Simulation summary

InAlS₃ (Cm) | PET-OMAD-S (machine-learned potential) | shear modulus (VRH average): 28.56 GPa | isotropic Young's modulus in the Voigt–Reuss–Hill (VRH) scheme: 74.86 GPa | highest phonon frequency at q = 0 for the cell used in the calculation: 438.4 1/cm
Ge₅Si₇ (Cm) | GFN1-xTB (tight binding) | shear modulus (VRH average): 41.16 GPa | isotropic Young's modulus in the Voigt–Reuss–Hill (VRH) scheme: 105.2 GPa
SnGeO4 (P21/c) | PBEsol | shear modulus (VRH average): 118.1 GPa | isotropic Young's modulus in the Voigt–Reuss–Hill (VRH) scheme: 302.8 GPa | VRH Poisson's ratio: 0.282 | polycrystalline P-wave velocity: 7.372 km s⁻¹ | isotropic aggregate VS: 4.065 km s⁻¹ | Debye temperature derived from elastic moduli: 628.4 K
Li₄Zn₃CdAs₄ (P4̄3m) | PET-OMAD-S (machine-learned potential) | shear modulus (VRH average): 38.22 GPa | isotropic Young's modulus in the Voigt–Reuss–Hill (VRH) scheme: 93.52 GPa | highest phonon frequency at q = 0 for the cell used in the calculation: 363.8 1/cm | ΔE_mix vs. F4̄3m LiCdAs and F4̄3m LiZnAs: 6.245 meV per atom | VRH Poisson's ratio: 0.223 | polycrystalline P-wave velocity: 4.651 km s⁻¹